| Crystal | Symmetry | Case | Method | Remark | Result |
|---|---|---|---|---|---|
| Ag2CdSnS2Se2 | No. 40 | - | r²SCAN | - | density of states within about 0.4 eV of the Fermi level 0.260 states/eV per atom; energy relative to the Fmm2 order 95.66 meV/atom |
| Sr3In2O4Te2 | No. 166 | at 4.5 GPa | HSE06+D3(BJ) | doubtful: it relaxed to a cell whose proportions differ from the given one's by over 8% | density of states within about 0.4 eV of the Fermi level 0.164 states/eV per atom |
| MgCu7S5Se3 | No. 156 | (0001) biaxial strain, ε∥ = +1.5%, ε⊥ = 0 | SOGGA | - | density of states within about 0.4 eV of the Fermi level 0.755 states/eV per atom; energy relative to the unstrained cell 4.160 meV/atom; mean in-plane stress, positive in tension 2.518 GPa |
| Sr2CaMgCu4Sb4 | No. 12 | - | MS-B86bl | - | density of states within about 0.4 eV of the Fermi level 0.115 states/eV per atom |
| Pd4Cu3Ga | No. 47 | - | r²SCAN | - | density of states within about 0.4 eV of the Fermi level 0.248 states/eV per atom |
| LaOs4As12 | No. 204 | at 9 GPa | r²SCAN | - | density of states within about 0.4 eV of the Fermi level 0.513 states/eV per atom |
| BiSb3Se6 | No. 15 | - | HSE | - | density of states within about 0.4 eV of the Fermi level 0.322 states/eV per atom |
| Fe2Ni9As | No. 123 | - | optPBE-vdW | - | density of states within about 0.4 eV of the Fermi level 0.952 states/eV per atom; spin polarisation near the Fermi level -48.35 %; largest spin moment on one atom 2.920 μB |